crystal	space group	system	functional	remark	result
shorted capacitor of monoclinic (P21/c) ZrO2 (001) between Si-ended CoSi2(001) electrodes	-	8 cation planes thick, clamped to the polar phase's lattice, twofold axis a along the polar phase's long axis, fluorite-type CoSi2 strained to fit the film, abrupt single-domain model	r²SCAN+rVV10	not checked against measurements	zero-field out-of-plane polarisation of the structure at the film centre, referenced to the cubic fluorite phase 0.1 μC/cm2; electric displacement field (D) at the film midplane 0.1 μC/cm2; mid-film ε$_{⊥}$ (vs. bulk clamped to the film's in-plane lattice) 1.3 %
gaseous SiMe(OMe)	-	name: methoxo(methyl)silicon	CCSD(T)//ωB97X-D3(BJ)	not checked against measurements	ionisation energy (vertical) 8.44 eV; AIE 7.99 eV
the aqueous cleavage of the Hf-O bond of Hf(OH)3-OAl(OH)2(H2O) (a cluster model of doped or mixed HfO2) by H2O2 (keeping its O-O bond)	-	3 further explicit waters, etchant at 1 mol/L, a path on which the metal first binds the new group	ωB97M-V/SMD//B3LYP-D4	this method missed its lab check; the change with temperature is unreliable; the metal has fewer neighbors than in many solids, so may react far more easily than its film; the metal may hold too few waters; ωB97M-V's barriers on metals are below measured ones; forms with a further bridge, which can be much lower, were left out	activation free energy at 80 °C (largest rise from the reactants or any earlier minimum) 50.8 kJ mol⁻¹; log10 of the per-bond transition state theory rate in s⁻¹ at 80 °C in 1 M etchant 5.4
amorphous mixed oxide of indium, gallium and zinc in the atomic proportions 4:2:3	-	O atom (neighbours In at 2.10 Å (which has 5 O), Zn at 2.13 Å (4 O), In at 2.13 Å (6 O), In at 2.17 Å (5 O)), sample 3, generated by quenching, no defect introduced, smeared by 1 eV, energy axis anchored to the peak position measured for ZnO	r²SCAN with a full core hole	such values missed their lab check; a learned potential made the glass	O K-edge absorption threshold (taken at a cross-section of 0.25 Mb) 531.62 eV; center of gravity of the O K-edge absorption from 528 to 548 eV 538.49 eV; energy of the 1st of 3 peaks in the oxygen K-edge X-ray absorption spectrum 534.0 eV; O K-edge NEXAFS peak energy (2nd peak out of 3) 538.7 eV; O K-edge photoabsorption peak location (no. 3 of 3) 542.8 eV
a-InGaZnO$_{4}$ (low density, 4.75 g/cc)	-	O atom (bonded to 4 In; 2.59 Å from the defect) at an O vacancy (charge +2; the missing O was bonded to 3 In; nearest metals In at 2.4 Å, In at 2.6 Å, In at 2.9 Å, Zn at 3.1 Å and In at 4.0 Å)	LAK on r²SCAN geometries	such values missed their lab check; a learned potential made the glass	¹⁷O quadrupole coupling C_Q (eQV_zz/h) 3.84 MHz
ZnSe (zinc monoselenide)	No. 216	interstitial H atom at an intrinsic stacking fault (ISF) on (111), in the q = +1 charge state	PBEsol on r²SCAN geometries	not checked against measurements	minimum segregation energy over sites in the planar fault, for the side of the polar fault on which the defect has the lower energy, negative if bound to the fault -0.048 eV
Co(acac)2* + O* → Co(CH$_{3}$C(O)CHC(CH$_{2}$)O)(acac)* + OH* on Co(0001)	-	acac: acetylacetonate	rev-vdW-DF2	this method missed its lab check; the barrier may be too low, as DFT didn't follow the whole path	reaction barrier referenced to the separately adsorbed reactants 0.80 eV
amorphous In-Ga-Zn oxide (In:Ga:Zn = 1:3:2)	-	Zn atom (bonded to 4 O; 3.45 Å from the defect) at interstitial H (charge -1; as a hydroxyl; nearest metals Zn at 2.5 Å, In at 2.7 Å, Ga at 2.8 Å, In at 2.8 Å and In at 3.0 Å)	DFT (r2SCAN)	such values missed their lab check; a learned potential made the glass; metals trap two of the electrons, and in HSE06 such forms are almost never as stable as charge +1; includes a lasting rearrangement of the glass	C_Q(⁶⁷Zn) -30.2 MHz; EFG tensor asymmetry 0.71
bare ruthenium(0001)	-	reaction Ru(chd)(CO)3 → Ru(chd)(CO)2* + CO* (Ru(chd)(CO)3 = tricarbonyl(1,3-cyclohexadiene)ruthenium) at a full inhibitor layer of butanal (bound by butanal → C4H7O* + ½ H2; 3.8 per nm²), supercell area of 1.57 nm²	r²SCAN+rVV10	an unconfirmed saddle	q$_{B}$(reacting C, TS) from Bader charge analysis 0.63 e
interstitial H near the interface of nitrided SiO2 on 4H-SiC(11-20)	-	1.5 Å into the 4H-SiC from interface 2, bonded to 1 N at charge +1, bonded to 2 Si at charge -1	DFT (r2SCAN)	one site in one model; a metastable level in HSE06; its depth differs with its charge; the same calculation in HSE06 missed its lab check	E$_{t}$ − E$_{v}$ (0/-1), 4H-SiC 1.81 eV
gas-phase DEA reaction AsFCl2 + e⁻ → AsCl2⁻ + F	-	-	PBE0-D3(BJ)//ωB97X-D3(BJ)	not checked against measurements; a ground state's spin is unsure	thermochemical onset at 0 K 2.73 eV
surface-fluorinated wurtzite ZnO(10$\bar{1}$0), θ(F) = 11.9 nm⁻²	-	ligand transfer F* + Hacac → acac* + HF, which hands acac to a top Zn atom (originally bonded to 4 F and 1 O), cell area 1.34 nm²	r²SCAN+rVV10	not checked against measurements; the surface is metastable, as it has a lower form	adsorption energy of the unreacted molecule (negative = exothermic) -1.28 eV; overall reaction energy, separated reactants to separated products -0.55 eV; energy of the adsorbed product state with respect to the separated reactants -0.82 eV; E$_{des}$ of the gaseous product 0.26 eV; ΔE$_{rxn}$ (separated reactants → separated products, lowest-energy surface configuration found) -0.81 eV
bcc W(110) / 1 atomic plane of hcp Ti(0001) / bcc W(110) junction	-	bottom-to-top order, commensurate at 15:14:15 surface unit cells, ≤1.3% strain, close-packed directions aligned	RPBE	the same calculation in r2SCAN missed its lab check; an idealized interface; a layer is distorted or partly rebuilt	W$_{ad}$ of the Ti/upper W interface 4.82 J/m2
Ir (iridium)	No. 225	Ge solute atom at an Ir lattice site, coherent TB on (111),	DFT (r2SCAN)	-	Bader charge of Ge at the site nearest the fault plane 0.71 e; shortest interatomic distance from Ge at the site adjacent to the fault plane (closest site) 2.722 angstrom; Bader charge on Ge in the bulk-like region far from the fault 0.72 e; d$_{NN}$(Ge) far from the fault 2.715 angstrom; relaxation volume far from the fault 0.2 Å^3
aluminum adatom on tungsten (110)	-	-	RPBE	the same calculation in r2SCAN+rVV10 missed its lab check on metal adatoms	energy change on adsorbing an isolated atom on the surface (negative if bound) -3.656 eV
the gas-phase dissociative electron attachment e⁻ + Ru(N2) → Ru⁻ + N2	-	-	PBE0-D3(BJ)//ωB97X-D3(BJ)	not checked against measurements; an atom's spin-orbit lowering may be too small	thermochemical onset at 0 K -0.08 eV
gas-phase ligand exchange between GeCl$_{4}$ and Al(CH$_{3}$)$_{3}$ to form GeCl$_{3}$CH$_{3}$ and Al(CH$_{3}$)$_{2}$Cl	-	-	CCSD(T)//ωB97X-D3(BJ)	not checked against measurements; its basis overbinds saddles with such heavy atoms, so the barrier is probably too low	activation enthalpy at 298 K relative to the separated reactants on the singlet surface 51.8 kJ mol⁻¹
(Ti, C)-codoped rock-salt AlN with 4.17% of the cations replaced by Ti and 4.17% of the anions by C	-	fully relaxed, single Al$_{46}$Ti$_{2}$C$_{2}$N$_{46}$ SQS	HSE06 on r²SCAN+rVV10 geometries	not checked against measurements	valence-band-edge shift from the wurtzite phase, referenced to the anions 0.85 eV; conduction band edge position relative to the wurtzite conduction band edge, aligned at the anions -0.71 eV
wurtzite-type GaN	-	(0001)-oriented film at +1% epitaxial strain, biaxial, uniform switching through the hexagonal layered (h-BN-type) phase	DFT (LDA)	the same calculation in r2SCAN+rVV10 missed its lab check; real films switch at far lower fields	intrinsic switching field from the maximum slope of the energy path, forward 43.7 MV/cm; intrinsic E$_{c}$ from the steepest slope of the path (backward) 43.6 MV/cm
gas-phase dissociation Ga(OAc)2⁻ (rearranged) → Ga(OAc) + OAc⁻	-	-	ωB97M-V//ωB97X-D3(BJ)	not checked against measurements	0 K dissociation energy 1.44 eV
Si(111), with one H on each top Si atom	-	ordered monolayer of the alkene C10H20 (Si-H* + R-CH=CH2 → Si-CH2CH2R*, R = octyl), 5.21 molecules per nm², 2 per cell	rev-vdW-DF2	this kind of calculation missed its lab check; such tilts were far too large	average cant angle of the tails, measured from the surface normal 7.5 °
amorphous Al$_{2}$O$_{3}$ with 7.2 OH/nm²	-	reaction O-H* + Ti(NMe2)4 → O-Ti(NMe2)3* + HNMe2 (Ti(NMe2)4 = tetrakis(dimethylamido)titanium), 1.11 nm² periodic slab, gas held at 10 Pa	transition-state theory on r²SCAN+rVV10	this method missed its lab check on sticking probabilities; one patch of a glass that a learned potential made; other bonds change too; the slab has a lower form	base-10 logarithm of the per-site net rate in s⁻¹ at 150 °C, assuming no competing reactions 4.2; base-10 logarithm of the per-site net rate in s⁻¹ at 250 °C, assuming no competing reactions 4.1; base-10 logarithm of the per-site net rate in s⁻¹ at 350 °C, assuming no competing reactions 3.0; base-10 logarithm of the per-site net rate in s⁻¹ at 450 °C, assuming no competing reactions 1.7
CH$_{3}$NHC(ads) → CH$_{3}$NC(ads) + H(ads) on Si-terminated RhSi(011) (MnP type, axes b < a < c)	-	-	RPBE//rev-vdW-DF2	-	E$_{TS}$ − E$_{IS}$, with the adsorbed reactant as initial state 1.07 eV
the gas-phase reaction ZnMe2(NMe3) → ZnMe2 + NMe3	-	-	a collision-limit estimate on r²SCAN-D4//PBE0-D3(BJ)	not checked against measurements	upper bound on log10(k∞/s⁻¹) at 200 °C 12.8
AlI$_{3}$ (aluminum triiodide)	No. 14	-	r²SCAN+rVV10//rev-vdW-DF2	not checked against measurements	heat of formation (from solid Al and I₂ gas) -1.04 eV per atom
the gas-phase dissociative ionization e⁻ + ZnBrI → ZnI + Br⁺ + 2 e⁻	-	-	CCSD(T)//ωB97X-D3(BJ)	not checked against measurements	thermochemical onset at 0 K 15.53 eV
bare molybdenum(110)	-	reaction MoO2Cl2 → MoO2Cl* + Cl* at a full inhibitor layer of bis(dimethylamino)dimethylsilane (bound by SiMe2(NMe2)2 → SiC6H17N2* + ½ H2; 2.0 per nm²), 1.54 nm² periodic slab, gas held at 10 Pa	transition-state theory on rev-vdW-DF2//r²SCAN+rVV10	not checked against measurements; from a constrained structure, not a true saddle; the adsorbed precursor is ionized, so this holds only at about one per cell; the inhibitors move aside, over an unknown barrier; the top may be a constrained point on the way into the layer; with estimated vibrations	base-10 logarithm of the per-site net rate in s⁻¹ at 250 °C, assuming no competing reactions 4.2; base-10 logarithm of the per-site net rate in s⁻¹ at 400 °C, assuming no competing reactions 4.1; base-10 logarithm of the per-site net rate in s⁻¹ at 550 °C, assuming no competing reactions 3.9
RuSi (ruthenium monosilicide)	No. 221	-	DFT (r2SCAN)	not checked against measurements	area-normalised bulk conductance in the ballistic limit ([1$\bar{2}$1] direction, 300 K) 0.434 ×10¹⁵ S/m²
gas-phase dissociative electron attachment e⁻ + MoCl5(SMe) → MoCl5 + SMe⁻	-	-	r²SCAN-D4//ωB97X-D3(BJ)	not checked against measurements	thermochemical onset at 0 K -0.86 eV
bare (100) face of TiN	-	H2 adsorbed on a full inhibitor layer of pyridine (bound by pyridine → C5H4N* + ½ H2; 4.5 per nm²), 1.78 nm² periodic slab, gas held at 10 Pa	transition-state theory on optB88-vdW//r²SCAN+rVV10	r2SCAN+rVV10 missed its lab check on layers' densities and losses	log₁₀ of the equilibrium fractional surface coverage of the undissociated molecule at 250 °C, reactions excluded -9.2
aqueous [Ru(H2O)6]³⁺	-	octahedral, doublet	ωB97M-V/SMD//B3LYP-D4 with no outer waters	-	HOMO energy level (E$_{HOMO}$) -10.667 eV; LUMO energy (may be a diffuse state) -1.834 eV; solvation energy from a continuum solvent model -1990.6 kJ mol⁻¹; μ (center-of-mass origin) 0.03 D
the transition state of the gas-phase ligand exchange Sn(CH3)4 + AlH3 → SnH(CH3)3 + AlH2(CH3)	-	singlet path	ωB97X-D3(BJ)	-	r(Al–C) for the bond being formed 2.07 angstrom; MBO(Al···C) for the bond being formed 0.71